DFT results

According to r²SCAN, a free-standing wire, 1.06 nm across and running along [100], of Ag (space group Fm-3m, #225) (periodic cell containing 21 atoms) (remark: not checked against measurements) has a formation energy per atom relative to the parent bulk crystal at 0 K of 0.459 eV atom⁻¹ and a surface excess energy based on nominal area at 0 K of 1.13 J/m2.
At the r²SCAN level, a free-standing (001) nanofilm (thickness 0.21 nm) of TiSi2 (space group Fddd, #70) (1 atomic layer thick, axes chosen so that a < b < c) (remark: not checked against measurements; magnetic here, unlike the bulk, perhaps spuriously) shows a formation energy per atom relative to the parent bulk crystal at 0 K of 1.574 eV atom⁻¹ and a surface excess energy based on nominal area at 0 K of 1.92 J/m2.
According to RPBE on rescaled r2SCAN geometries, a free-standing (110) nanofilm (thickness 0.71 nm) of Al (space group Fm-3m, #225) (5-layer slab) (remark: not checked against measurements) has a formation energy per atom relative to the parent bulk crystal at 0 K of 0.255 eV atom⁻¹ and a surface excess energy based on nominal area at 0 K of 0.87 J/m2.
At the PBEsol on rescaled r2SCAN geometries level, a free-standing wire, 1.53 nm across and running along [2-1-10], of Os (space group P6_3/mmc, #194) (periodic cell containing 36 atoms) (remark: not checked against measurements) shows a formation energy per atom relative to the parent bulk crystal at 0 K of 0.903 eV atom⁻¹ and a surface excess energy based on nominal area at 0 K of 3.97 J/m2.
At the RPBE on rescaled r2SCAN geometries level, a free-standing (110) nanofilm (thickness 1.88 nm) of ScAl3 (space group Pm-3m, #221) (13 atomic layers, symmetric Al termination) (remark: not checked against measurements) shows an energy per atom relative to the bulk crystal at 0 K (excess atoms referenced to Al metal) of 0.133 eV atom⁻¹ and a nominal-area surface energy γ (0 K, excess atoms at the chemical potential of bulk Al metal) of 1.14 J/m2.
According to RPBE on rescaled r2SCAN geometries, a free-standing (0001) nanofilm (thickness 2.98 nm) of WC (space group P-6m2, #187) (21 atomic layers, symmetric W termination) (remark: not checked against measurements) has an energy per atom relative to the bulk crystal at 0 K (excess atoms referenced to W metal) of 0.139 eV atom⁻¹ and a nominal-area surface energy γ (0 K, excess atoms at the chemical potential of bulk W metal) of 3.13 J/m2.
At the PBEsol level, a free-standing (111) nanofilm (thickness 2.2 nm) of Co (space group Fm-3m, #225) (11-layer slab) (remark: not checked against measurements) shows a formation energy per atom relative to the parent bulk crystal at 0 K of 0.145 eV atom⁻¹ and a surface excess energy based on nominal area at 0 K of 2.47 J/m2.
At the RPBE on rescaled r2SCAN geometries level, a free-standing 1.83 nm thick (111) film of W (space group Im-3m) (20 atomic layers) (remark: not checked against measurements) shows a formation energy per atom relative to the parent bulk crystal at 0 K of 0.371 eV atom⁻¹ and a surface excess energy based on nominal area at 0 K of 3.36 J/m2.
At the r²SCAN level, a free-standing (111) nanofilm (thickness 1.82 nm) of Mo (space group Im-3m, #229) (20-layer slab) (remark: not checked against measurements) shows a formation energy per atom relative to the parent bulk crystal at 0 K of 0.346 eV atom⁻¹ and a surface excess energy based on nominal area at 0 K of 3.22 J/m2.
According to RPBE on rescaled r2SCAN geometries, a free-standing wire, 1.24 nm across and running along [111], of Ta (space group Im-3m, #229) (periodic cell containing 19 atoms) (remark: not checked against measurements) has a formation energy per atom relative to the parent bulk crystal at 0 K of 0.876 eV atom⁻¹ and a surface excess energy based on nominal area at 0 K of 2.35 J/m2.
At the r²SCAN level, a free-standing 1.7 nm thick (100) film of CuAl2 (space group I4/mcm) (17 atomic layers, both faces Al-terminated and cut 1.09 Å above the next Al layer) (remark: not checked against measurements) shows an energy per atom relative to the bulk crystal at 0 K (excess atoms referenced to Al metal) of 0.135 eV atom⁻¹ and a nominal-area surface energy γ (0 K, excess atoms at the chemical potential of bulk Al metal) of 1.28 J/m2.
According to RPBE on rescaled PBEsol geometries, a free-standing 2.94 nm thick (111) film of Pt (space group Fm-3m) (13 atomic layers) (remark: not checked against measurements) has a formation energy per atom relative to the parent bulk crystal at 0 K of 0.085 eV atom⁻¹ and a surface excess energy based on nominal area at 0 K of 1.28 J/m2.
According to RPBE on rescaled r2SCAN geometries, a free-standing (100) nanofilm (thickness 0.88 nm) of CoSi (space group P2_13, #198) (16 layers of atoms, each face ending in cobalt and silicon, cut 0.87 Å above the Co/Si layer beneath) (remark: not checked against measurements) has a formation energy per atom relative to the parent bulk crystal at 0 K of 0.275 eV atom⁻¹ and a surface excess energy based on nominal area at 0 K of 1.77 J/m2.
At the RPBE on rescaled PBEsol geometries level, a free-standing wire, 1.74 nm across and running along [100], of AlCo (space group Pm-3m, #221) (modeled as a periodic Al30Co30 cell of 60 atoms) (remark: not checked against measurements) shows a formation energy per atom relative to the parent bulk crystal at 0 K of 0.372 eV atom⁻¹ and a surface excess energy based on nominal area at 0 K of 2.23 J/m2.
At the PBEsol on rescaled r2SCAN geometries level, a free-standing 0.66 nm thick (100) film of TaP (space group I41md) (4 atomic layers) (remark: not checked against measurements) shows a formation energy per atom relative to the parent bulk crystal at 0 K of 0.874 eV atom⁻¹ and a surface excess energy based on nominal area at 0 K of 2.99 J/m2.
According to RPBE on rescaled r2SCAN geometries, a free-standing (110) nanofilm (thickness 1.82 nm) of WSi2 (space group I4/mmm, #139) (8-layer slab) (remark: not checked against measurements) has a formation energy per atom relative to the parent bulk crystal at 0 K of 0.201 eV atom⁻¹ and a surface excess energy based on nominal area at 0 K of 2.14 J/m2.
At the PBEsol on rescaled r2SCAN geometries level, a free-standing 1.49 nm thick (0001) film of Ru (space group P63/mmc) (7 atomic layers) (remark: not checked against measurements) shows a formation energy per atom relative to the parent bulk crystal at 0 K of 0.339 eV atom⁻¹ and a surface excess energy based on nominal area at 0 K of 3.02 J/m2.
At the RPBE on rescaled r2SCAN geometries level, a free-standing wire, 0.92 nm across and running along [100], of Cu (space group Fm-3m, #225) (periodic cell containing 21 atoms) (remark: not checked against measurements) shows a formation energy per atom relative to the parent bulk crystal at 0 K of 0.446 eV atom⁻¹ and a surface excess energy based on nominal area at 0 K of 1.37 J/m2.
According to r²SCAN, a free-standing 1.58 nm diameter [100] nanowire of PtAl (space group P213) (66 atoms per repeat, as Al33Pt33) (remark: not checked against measurements) has a formation energy per atom relative to the parent bulk crystal at 0 K of 0.423 eV atom⁻¹ and a surface excess energy based on nominal area at 0 K of 1.85 J/m2.
According to RPBE on rescaled r2SCAN geometries, a free-standing wire, 0.49 nm across and running along [111], of Nb (space group Im-3m, #229) (periodic cell containing 3 atoms) (remark: not checked against measurements) has a formation energy per atom relative to the parent bulk crystal at 0 K of 2.093 eV atom⁻¹ and a surface excess energy based on nominal area at 0 K of 2.23 J/m2.
At the PBEsol on rescaled r2SCAN geometries level, a free-standing 0.46 nm thick (100) film of ZrN (space group Fm-3m) (2 atomic layers) (remark: not checked against measurements) shows a formation energy per atom relative to the parent bulk crystal at 0 K of 0.533 eV atom⁻¹ and a surface excess energy based on nominal area at 0 K of 1.65 J/m2.
According to r²SCAN, a free-standing (010) nanofilm (thickness 0.54 nm) of TiSi (space group Pnma, #62) (3-layer slab) (remark: not checked against measurements) has a formation energy per atom relative to the parent bulk crystal at 0 K of 0.671 eV atom⁻¹ and a surface excess energy based on nominal area at 0 K of 1.99 J/m2.
At the r²SCAN level, a free-standing wire, 0.49 nm across and running along [110], of AlRh (space group Pm-3m, #221) (modeled as a periodic Al3Rh3 cell of 6 atoms) (remark: not checked against measurements) shows a formation energy per atom relative to the parent bulk crystal at 0 K of 1.756 eV atom⁻¹ and a surface excess energy based on nominal area at 0 K of 2.61 J/m2.
At the r²SCAN level, a free-standing 0.44 nm thick (110) film of Au (space group Fm-3m) (3 atomic layers) (remark: not checked against measurements) shows a formation energy per atom relative to the parent bulk crystal at 0 K of 0.571 eV atom⁻¹ and a surface excess energy based on nominal area at 0 K of 1.14 J/m2.
According to r²SCAN, a free-standing wire, 1.28 nm across and running along [110], of TaAs (space group I4_1md, #109) (modeled as a periodic Ta18As18 cell of 36 atoms) (remark: not checked against measurements; partly reconstructed from the ideal cut) has a formation energy per atom relative to the parent bulk crystal at 0 K of 0.528 eV atom⁻¹ and a surface excess energy based on nominal area at 0 K of 1.56 J/m2.
At the PBEsol on rescaled r2SCAN geometries level, a free-standing 1.26 nm diameter [110] nanowire of MoSi2 (space group I4/mmm) (42 atoms per repeat, as Mo14Si28) (remark: not checked against measurements) shows a formation energy per atom relative to the parent bulk crystal at 0 K of 0.700 eV atom⁻¹ and a surface excess energy based on nominal area at 0 K of 2.65 J/m2.
According to r²SCAN, a free-standing wire, 1.34 nm across and running along [110], of NiSi2 (space group Fm-3m, #225) (modeled as a periodic Ni14Si27 cell of 41 atoms) (remark: not checked against measurements) has an energy per atom relative to the bulk crystal at 0 K (excess atoms referenced to Ni metal) of 0.358 eV atom⁻¹ and a nominal-area surface energy γ (0 K, excess atoms at the chemical potential of bulk Ni metal) of 1.47 J/m2.
According to RPBE on rescaled r2SCAN geometries, a free-standing (112) nanofilm (thickness 0.69 nm) of TiAl3 (space group I4/mmm, #139) (D022 structure, 3 atomic layers) (remark: not checked against measurements) has a formation energy per atom relative to the parent bulk crystal at 0 K of 0.413 eV atom⁻¹ and a surface excess energy based on nominal area at 0 K of 1.41 J/m2.
According to r²SCAN, a free-standing wire, 0.82 nm across and running along [100], of AlRu (space group Pm-3m, #221) (modeled as a periodic Al6Ru6 cell of 12 atoms) (remark: not checked against measurements; magnetic here, unlike the bulk, perhaps spuriously) has a formation energy per atom relative to the parent bulk crystal at 0 K of 1.106 eV atom⁻¹ and a surface excess energy based on nominal area at 0 K of 2.75 J/m2.
According to r²SCAN, a free-standing (001) nanofilm (thickness 1.83 nm) of AlTi (space group P4/mmm, #123) (9 atomic layers thick, Al-terminated on both sides, indices refer to the four-atom unit cell) (remark: not checked against measurements) has an energy per atom relative to the bulk crystal at 0 K (excess atoms referenced to Al metal) of 0.148 eV atom⁻¹ and a nominal-area surface energy γ (0 K, excess atoms at the chemical potential of bulk Al metal) of 1.35 J/m2.
At the RPBE on rescaled r2SCAN geometries level, a free-standing (0001) nanofilm (thickness 0.44 nm) of NbSi2 (space group P6_222, #180) (2-layer slab) (remark: not checked against measurements) shows a formation energy per atom relative to the parent bulk crystal at 0 K of 0.825 eV atom⁻¹ and a surface excess energy based on nominal area at 0 K of 1.95 J/m2.
At the PBEsol on rescaled r2SCAN geometries level, a free-standing (11-20) nanofilm (thickness 1.76 nm) of TaN (space group P-6m2, #187) (12-layer slab) (remark: not checked against measurements) shows a formation energy per atom relative to the parent bulk crystal at 0 K of 0.263 eV atom⁻¹ and a surface excess energy based on nominal area at 0 K of 3.47 J/m2.